Simulation summary

Crystal	Symmetry	System	Theory	Remark	Result
SrLaGa3O7	Cmm2	vacancy on the Ga sublattice (V_Ga), site 4e at 0 0.36 0.54	r2SCAN with HSE06 band edges	-	(0/−) thermodynamic transition level above the valence band edge 2.12 eV; (0/−) thermodynamic transition level below the conduction band edge 2.93 eV; (−/2−) thermodynamic transition level above the valence band edge 2.41 eV; (−/2−) thermodynamic transition level below the conduction band edge 2.64 eV; (2−/3−) thermodynamic transition level above the valence band edge 2.53 eV; (2−/3−) thermodynamic transition level below the conduction band edge 2.51 eV
Au	-	interstitial C (C_i) diffusion	DFT (r2SCAN)	-	migration barrier for 3D percolation 0.54 eV
cubic ThO2	-	(331) facet, O-terminated, with Th beneath, from the bulk band edges	DFT (r2SCAN)	-	EA 0.60 eV
Sm2Co5Ga2	R-3m	(10-11) surface, ending in Sm over Co	DFT (r2SCAN)	-	work function Φ 2.86 eV
Cu2HgSiSe3S	Pmn21	randomly substituted solid solution	hybrid DFT (HSE06)	-	calculated E_g 1.19 eV
BaZrN2	P4/nmm	Al substituting for Zr (Al_Zr)	r2SCAN with HSE06 band edges	-	FWHM at 300 K of the luminescence from electron capture by a centre of charge 0 0.41 eV
TeSe	P1	N substituting for Se (N_Se), site 1a at 0.73 0.77 0.84	r2SCAN+rVV10 with HSE06 band edges	-	ZPL (e⁻ capture at q = 0) 0.72 eV; Franck–Condon relaxation energy on electron trapping by the 0 charge state 0.27 eV; mean phonon energy ħω for electron capture at q = 0 28 meV; lower limit on the Huang–Rhys factor for electron capture by a center of charge 0 9.6; classical NMP barrier (e⁻ capture, initial charge state 0) 0.19 eV; luminescence band maximum for radiative capture of an electron by the defect with charge 0 0.45 eV
CoCrO4	Cmcm	(112) facet, O-terminated, with O beneath, from the bulk band edges	hybrid DFT (HSE06)	-	EA 5.53 eV
Cs2SiAs2	Ibam	(010) facet, Cs-terminated, with As beneath	r2SCAN+rVV10	-	surface energy σ 0.21 J m-2
La2ZrS5	Pnma	neutral vacancy on the La sublattice (V_La), La-rich	DFT (r2SCAN)	-	formation energy before geometry optimization 9.17 eV
scheelite-type BaWO4	I41/a	Cl substituting for O (Cl_O)	r2SCAN with HSE06 band edges	-	(+/0) thermodynamic transition level above the valence band edge 4.00 eV; (+/0) thermodynamic transition level below the conduction band edge 2.32 eV; (0/−) thermodynamic transition level above the valence band edge 5.33 eV; (0/−) thermodynamic transition level below the conduction band edge 0.98 eV
kyawthuite (BiSbO4)	C2/c	Sb self-interstitial (Sb_i)	hybrid DFT (HSE06)	further charges may be stable	(5+/3+) thermodynamic transition level above the valence band edge 1.47 eV; (5+/3+) thermodynamic transition level below the conduction band edge 2.82 eV; (3+/+) thermodynamic transition level above the valence band edge 3.35 eV; (3+/+) thermodynamic transition level below the conduction band edge 0.94 eV
Ba3P2Se8	P21/c	K substituting for Ba (K_Ba), site 4e at 0.42 0.52 0.33, in the growth that favours it most	r2SCAN+rVV10 with HSE06 band edges	further charges may be stable	energy of formation for net charge 0 with the electron chemical potential at the VBM 0.75 eV; energy of formation for net charge -1 with the electron chemical potential at the VBM 1.03 eV
Cu2Cd0.25Zn0.75GeS4	Pmn21	randomly substituted solid solution	hybrid DFT (HSE06)	-	conduction band edge near k = (0, 0, 0.34) relative to the VBM 2.11 eV
Sr5Al2Sb6	Pnma	Te substituting for Sb (Te_Sb), site 8d at 0.17 0.56 0.17, in the growth that favours it most	r2SCAN+rVV10 with HSE06 band edges	further charges may be stable	energy of formation for net charge +1 with the electron chemical potential at the VBM 0.56 eV
BeCN2	I-4m2	vacancy on the N sublattice (V_N)	r2SCAN with HSE06 band edges	-	ZPL energy for hole capture by the 0 charge state 3.39 eV; Franck–Condon shift for hole capture at charge 0 1.52 eV; mean phonon energy E_ph for capture of a hole by the 0 charge state 113 meV; Huang–Rhys factor (lower bound) for hole capture in the 0 charge state 13.5; classical energy barrier for hole capture by multiphonon emission at charge 0 0.57 eV; free-to-bound emission peak (radiative hole capture, initial q = 0) 1.87 eV